Simulation summary

DFT (PBE) gives ordered Hf0.25Ti0.75O2 [#12] (+1.6% strain along the [001] axis, no transverse cell relaxation) a harmonic mean of the directional hole effective masses of 3.702 m₀, a ΔE vs. the undeformed cell of 2.293 meV/atom and a uniaxial stress (tension positive) of 4.070 GPa.